Simulation summary

r²SCAN gives a Si vacancy with added 3 H near the interface of SiO2 on the polar faces of 4H-SiC (0.7 Å deep in 4H-SiC, interface 1, Si-face (0001) 4H-SiC/SiO₂) (remark: one site in one model; this method missed its lab check) an O-H bond distance, charge state 0 of 0.962 angstrom, a harmonic O-H stretching-mode wavenumber (q = 0) of 3806 cm-1, an O-H stretch wavenumber with anharmonic correction, charge 0 of 3634 cm-1, a harmonic ν̃(O–D) for defect charge 0 of 2771 cm-1 and an anharmonic O-D LVM wavenumber, q = 0 of 2679 cm-1.